DFT results

V_O+NH near the interface of amorphous HfO2 on amorphous InGa3Zn2O8, distance from interface 1 into the amorphous InGa3Zn2O8: 0.7 Å / HISS (remark: one site in one model; shallow levels aren't counted; the passivant doesn't stay bonded at the defect; the defect moves or rebonds away from this site; includes a wider rearrangement of the stack; a more oxidized form may be more stable) / energetically favored charge state with the Fermi level at the top of the valence band of amorphous InGa3Zn2O8: 6 e